Calculated properties

With r2SCAN+rVV10, we obtain for a free-standing (110) film of 8 cation layers cut from monoclinic (P21/c) HfO2 (2×1 cell, bare) (remark: the same calculation in HSE06 missed its lab check; the k-mesh can miss a band edge) an IP (bulk VBM, average of both sides) of 6.20 eV.

Calculations on a free-standing (112) film of 8 cation layers cut from tetragonal (P42/nmc) ZrO2 (indexed on a 3.6 × 3.6 × 5.2 Å cell, bare) with r2SCAN+rVV10 (remark: not checked against measurements; it may have no barrier to the lower form; only metastable; the k-mesh can miss a band edge) yield an ionisation potential averaged over the two faces of 5.57 eV, an EA (average of both surfaces) of 1.62 eV and a calculated band-gap energy (counting any surface states) of 3.95 eV.

With one-shot HSE06 on r2SCAN+rVV10 orbitals and geometries, we obtain for an unsupported 8-cation-layer Hf$_{0.5}$Zr$_{0.5}$O$_{2}$ (110) slab cleaved from the monoclinic P21/c phase (Hf and Zr planes interleaved one by one, -3% applied biaxial strain, both faces bare) (remark: this method missed its lab check; the k-mesh can miss a band edge) a bulk-referenced ionization potential on the side with the higher vacuum level of 7.13 eV and a bulk-referenced IP of the surface with the lower vacuum energy of 7.06 eV.

Calculations on a free-standing rutile (P42/mnm) TiO$_{2}$(100) slab with 6 cation layers (2×2 surface unit cell, area 54 Å², NH$_{3}$ adsorbed on both sides, 3 on each) with r2SCAN+rVV10 (remark: the same calculation in HSE06 missed its lab check; sensitive to the arrangement of H; the k-mesh can miss a band edge) yield an IP (bulk VBM, average of both sides) of 4.84 eV.

With HSE06 on r2SCAN+rVV10 geometries, we obtain for a free-standing (11-20) film of 3 cation layers cut from wurtzite (P63mc) AlN (bare) (remark: this method missed its lab check; the k-mesh can miss a band edge) an IP (bulk VBM, average of both sides) of 6.41 eV.